Simulation summary

We ran hybrid DFT (HSE06) on a near-interface oxygen interstitial in SiO$_2$/4H-SiC(11$\bar{2}$0) (0.0 Å into the amorphous SiO2 from interface 1, bonded to 3 Si at charge +2, bonded to 2 Si at charge -2) (remark: one site in one model; a metastable level; the defect moves or rebonds away from this site; this method missed its lab check) and found that its optical transition level for charge -1 → -2 above E$_V$ of 4H-SiC is 2.53 eV, its relaxation energy after the vertical transition from charge -1 to -2 is 0.60 eV, its optical transition level for charge -2 → -1 above E$_V$ of 4H-SiC is 1.37 eV, its relaxation energy after the vertical transition from charge -2 to -1 is 0.56 eV and its configuration coordinate displacement ΔQ for the -1/-2 transition is 2.1 amu^½ Å. We ran hybrid DFT (HSE06) on a C vacancy near the interface of Al2O3 on 4H-SiC(0001) (4.0 Å into the 4H-SiC from interface 1, the Si face, (0001), of 4H-SiC against Al2O3, at a site bonded to 4 Si) (remark: one site in one model; this method missed its lab check) and found that its optical transition level for charge 0 → -1 above E$_V$ of 4H-SiC is 3.34 eV, its relaxation energy after the vertical transition from charge 0 to -1 is 0.55 eV, its optical transition level for charge -1 → 0 above E$_V$ of 4H-SiC is 2.18 eV, its relaxation energy after the vertical transition from charge -1 to 0 is 0.61 eV and its configuration coordinate displacement ΔQ for the 0/-1 transition is 1.7 amu^½ Å.